First-principles data

bare Cu(111), reaction AlHMe2 → AlMe2* + H* (AlHMe2 = hydridodimethylaluminium) at a full inhibitor layer of butanethiol (bound by BuSH → C4H9S* + ½ H2; 6.1 per nm²), less one molecule per cell,, 1.48 nm² cell by rev-vdW-DF2//r2SCAN+rVV10 (remark: not checked against measurements) -> TS energy relative to separated reactants -1.05 eV, activation energy from the adsorbed state 0.24 eV, reaction energy with the products still adsorbed, referenced to the separated reactants -1.35 eV
clean TiN (100) facet, reaction Co(CO)3(NO) → Co(CO)3* + NO*, simulation cell cross-section 1.16 nm² by rev-vdW-DF2//r2SCAN+rVV10 (remark: r2SCAN+rVV10 missed its lab check on barriers; the saddle may be that of another motion) -> TS energy relative to separated reactants -0.74 eV
clean (110) facet of W, reaction [C4H9S]* + Mo(PhEt)2 → [C4H9S]Mo(PhEt)* + PhEt (Mo(PhEt)2 = bis(ethylbenzene)molybdenum) at a full inhibitor layer of butanethiol (bound by BuSH → C4H9S* + ½ H2; 6.1 per nm²), less one molecule per cell,, simulation cell cross-section 1.48 nm² by rev-vdW-DF2//r2SCAN+rVV10 (remark: not checked against measurements; a structure isn't fully relaxed; from a constrained structure, not a true saddle; the reference layer relaxed to a lower form) -> TS energy relative to separated reactants 5.23 eV
amorphous SiO2 with 4.1 OH per nm², reaction O-H* + Ru(acac)2(CO)2 → O-Ru(acac)(CO)2* + Hacac (Ru(acac)2(CO)2 = bis(acetylacetonato)dicarbonylruthenium) at a full inhibitor layer of bis(dimethylamino)dimethylsilane (bound by SiMe2(NMe2)2 + H* → SiC4H12N* + C2H7N; 2.1 per nm²), 1.45 nm² cell by rev-vdW-DF2//r2SCAN+rVV10 (remark: not checked against measurements; one patch of a glass that a learned potential made; the slab has a lower form; the top may be a constrained point on the way into the layer) -> TS energy relative to separated reactants 1.51 eV, ΔETS = ETS(with inhibitor) − ETS(without inhibitor), best site on each surface 1.65 eV